Simulation summary

| crystal | space group | case | functional | remark | net magnetic moment μ [μB per atom] |
|---|---|---|---|---|---|
| hexagonal In2 Ni2 Te1 | No. 187 | - | LDA | - | 0.05 |
| 2H-VSe2 | No. 194 | - | HSE03 | - | 0.33 |
| ZrMnCoGe | F-43m | on the lattice of TiMnCoGe | PBEsol | - | 0.00 |
| Ta2V2WFe | P4mm | - | r2SCAN | doubtful | 0.01 |